Calculated properties

Calculations on CNTaV [R3m] with PET-OMat-S (machine-learned potential) yield a formation energy of -0.80 eV atom⁻¹.

With DFT-PBEsol, we obtain for AlAsBSb [P3m1] a formation energy of 0.37 eV atom⁻¹.

Calculations on ordered WSe₀.₂₅Te₁.₇₅ [P3m1] with DFT-PBEsol (remark: doubtful: it includes the strain energy of another functional's geometry) yield a formation energy of -0.15 eV atom⁻¹.

With DFT-PBEsol, we obtain for As₂FeV [P3̄m1] a formation energy of -0.33 eV atom⁻¹.